We ran r²SCAN+rVV10 on Fr2KH3 in Immm and found that its field gradient Vzz (Fr) is 10.4 ×10²¹ V/m², its field gradient's asymmetry (Fr) is 0.35, its field gradient Vzz (K) is -1.75 ×10²¹ V/m², its field gradient's asymmetry (K) is 0.87, its quadrupole coupling size (K) is 2.55 MHz and its highest NQR line (K) is 1.43 MHz.
When Y3FeCo6Ni2 in R-3m is calculated with r²SCAN+SOC, the magnetic anisotropy constant is 1.00 MJ/m³, the magnetic anisotropy energy is 0.12 meV per magnetic atom, the magnetic anisotropy field is 3.4 T, the magnetic hardness parameter is 1.51, the bound on the energy product is 109 kJ/m³ and the spin magnetisation is 0.74 T.
We ran r²SCAN+rVV10 on ZnInF3 in Cmcm and found that its mean Bader basin volume (Zn) is 8.5 Å³, its mean Bader basin volume (In) is 23.7 Å³ and its mean Bader basin volume (F) is 13.4 Å³.
When Pd5Te2 in C2/c is calculated with r2SCAN, the electrons per atom (filled shells, Pd 4d) is 9.3, the band centre from the Fermi level (filled shells, Pd 4d) is -2.76 eV, the electrons per atom (filled shells, Te 5s) is 1.7, the band centre from the Fermi level (filled shells, Te 5s) is -12.43 eV, the electrons per atom (filled shells, Te 5p) is 3.9 and the band centre from the Fermi level (filled shells, Te 5p) is -4.79 eV.
We ran r2SCAN on ThSc2 in R-3m and found that its states at Fermi level with spin-orbit coupling is 1.39 per eV per atom.
When Sr3Pd4Sn2 in C2/m is calculated with r2SCAN, the elastic constant (C44) is 30.5 GPa, the elastic constant (C55) is 19.8 GPa, the elastic constant (C66) is 19.0 GPa, the elastic constant (C15) is -5.0 GPa, the elastic constant (C25) is 6.6 GPa and the elastic constant (C35) is 9.1 GPa.
When MnOsSb2O6 in P21/c is calculated with r²SCAN+U, the magnetisation is 0.28 T.
We ran r2SCAN on Sr2Pd6BiP in Pmmn and found that its plasma frequency is 3.11 eV, its rms Fermi velocity is 5.46 ×10⁵ m/s, its resistivity times mean free path is 29.8 ×10⁻¹⁶ Ω m², its lowest plasma frequency is 1.63 eV, its highest plasma frequency is 3.66 eV and its resistivity times mean free path along best axis is 21.5 ×10⁻¹⁶ Ω m².